rev-vdW-DF2 run on trigonal Nb₂V₂S₅Se₃ (space group P3m1), pressurized to 3 GPa finished: V/N = 18 Å³/atom
r²SCAN run on rhombohedral Hf₂S₃Se (space group R3m) finished: calculated E_g^dir = 1.183 eV
SOGGA run on Fe6Al2GaB6 (space group C2/m) finished: calculated bandgap = 0.0 eV
LDA run on SiSe2 (space group Ibam), at 6 GPa finished: optical absorption threshold at 10 per micron = 2.669 eV, reflectivity R(λ = 589 nm) = 29.19 %, refractive index at 589 nm = 3.349, optical constant k at λ = 589 nm = 0.063, refractive index at 193 nm = 2.115, optical constant k at λ = 193 nm = 2.624